Computed values

| Formula | Case | Functional | Remark | Electric quadrupole interaction constant C_Q(⁶⁷Zn) [MHz] |
|---|---|---|---|---|
| amorphous InGaZnO4 of low density (4.75 g/cm³) | Zn atom (bonded to 4 O; 3.51 Å from the defect) at interstitial H (charge -1; as H on metal; nearest metals Ga at 1.6 Å, In at 2.3 Å, Zn at 2.7 Å, Ga at 3.0 Å and Ga at 3.0 Å) | HSE06 on r²SCAN geometries | such values missed their lab check; a learned potential made the glass; usually not the lowest form at this charge; includes a lasting rearrangement of the glass | 21.9 |